Computed values

Zn4SeS3 in P-43m, Bi_S, chemically ordered alloy / r2SCAN (remark: the spin is unsure; this charge state isn't settled) / local moment on the Bi atom (charge +1, in its PAW sphere) 0.85 μB / local moment on the Bi atom (charge 0, in its PAW sphere) 0.42 μB
Sn-segregated Ru(0001)/TaN(0001) coincidence interface, with TaN in the WC prototype and N-terminated, one solute per 1.01 nm² of interface, lattice-matched at 16:13 surface cells with a 13.9° twist, mismatch strain of 2.2% and 2.2% taken up by TaN / r2SCAN (remark: not checked against measurements; an idealized interface, with no sites tried inside the TaN) / segregation energy from a substitutional site in bulk Ru (negative if bound) (most stable site) -0.42 eV